DFT results

With PBEsol, we obtain for TiGeAs [I4mm] a heat of formation of -0.56 eV atom⁻¹. With MACE-MPA-0 (machine-learned potential), we obtain for Sc$_2$Zr$_2$O$_7$ [Fd$\bar{3}$m] a heat of formation of -3.35 eV atom⁻¹. With AM05, we obtain for Pb2HgSnS4 [Pmm2] (remark: doubtful: it includes the strain energy of another functional's geometry) a heat of formation of -0.32 eV atom⁻¹. With SCAN, we obtain for CrFeB$_2$ [Amm2] (remark: doubtful: it includes the strain energy of another functional's geometry) a heat of formation of -0.41 eV atom⁻¹. With PET-OMat-S+D3(BJ) (machine-learned potential), we obtain for BaSr$_3$S$_4$ [Cmmm] a heat of formation of -2.28 eV atom⁻¹. Calculations on InGa$_5$As$_6$ [P$\bar{4}$m2] with r²SCAN yield a heat of formation of -0.44 eV atom⁻¹. With r²SCAN+D3(BJ), we obtain for KAl$_2$NbO$_6$ [C2/m] (remark: doubtful: it includes the strain energy of another functional's geometry) a heat of formation of -2.84 eV atom⁻¹. With LDA, we obtain for Sc$_7$In [Fm$\bar{3}$m] a heat of formation of -0.12 eV atom⁻¹. With HSE06, we obtain for TiAg$_2$ [P6/mmm] (remark: doubtful: it includes the strain energy of another functional's geometry) a heat of formation of 0.18 eV atom⁻¹. Calculations on Pb$_3$S$_2$Se [Cmcm] with LDA (remark: doubtful: it includes the strain energy of another functional's geometry) yield a heat of formation of -0.56 eV atom⁻¹. With PBEsol, we obtain for Pb2AuI7 [P-1] a heat of formation of -0.61 eV atom⁻¹. Calculations on Ti$_2$PtPdIn$_2$ [P$\bar{6}$m2] with MACE-MPA-0 (machine-learned potential) yield a heat of formation of -0.48 eV atom⁻¹.